First-principles data

Boltzmann equation in the hybrid HSE06 run on tetragonal copper magnesium indium telluride CuMgInTe3 (I-42d, tetragonal), temperature: 300 finished: directionally averaged HSE06 κL at room temperature = 5.4 W m⁻¹ K⁻¹, κL along the lowest-κ direction at room temperature (HSE06, BTE) = 4.56 W m⁻¹ K⁻¹, max/min LTC anisotropy at room temperature (DFT-HSE06 + BTE) = 1.28, average phonon linewidth-to-frequency ratio at room temperature from the Boltzmann transport equation with HSE06 = 1.38 %, κC/(κP + κC) at room temperature (phonon BTE, HSE06) = 5.79 %
Boltzmann equation in the hybrid HSE06 run on CdInSbTe (Pmn21), temperature: 300 finished: directionally averaged HSE06 κL at room temperature = 5.6 W m⁻¹ K⁻¹, κL along the lowest-κ direction at room temperature (HSE06, BTE) = 5.12 W m⁻¹ K⁻¹, max/min LTC anisotropy at room temperature (DFT-HSE06 + BTE) = 1.16, HSE06 average phonon linewidth-to-frequency ratio at room temperature = 1.5 %, κC/(κP + κC) at room temperature (phonon BTE, HSE06) = 1.24 %
Boltzmann equation in the hybrid HSE06 run on CaNdYBeO5 (Pna21), temperature: 300 finished: directionally averaged HSE06 κL at room temperature = 3.61 W m⁻¹ K⁻¹, κL along the lowest-κ direction at room temperature (HSE06, BTE) = 3.15 W m⁻¹ K⁻¹, max/min LTC anisotropy at room temperature (DFT-HSE06 + BTE) = 1.24, average phonon linewidth-to-frequency ratio at room temperature from the Boltzmann transport equation with HSE06 = 2.13 %, κC/(κP + κC) at room temperature (phonon BTE, HSE06) = 15.68 %
Boltzmann equation in the hybrid HSE06 run on monoclinic FeAsTe (P21/c, monoclinic), temperature: 300 finished: directionally averaged HSE06 κL at room temperature = 22.3 W m⁻¹ K⁻¹, κL along the lowest-κ direction at room temperature (HSE06, BTE) = 19.48 W m⁻¹ K⁻¹, max/min LTC anisotropy at room temperature (DFT-HSE06 + BTE) = 1.28, average phonon linewidth-to-frequency ratio at room temperature from the Boltzmann transport equation with HSE06 = 0.30 %, κC/(κP + κC) at room temperature (phonon BTE, HSE06) = 0.42 %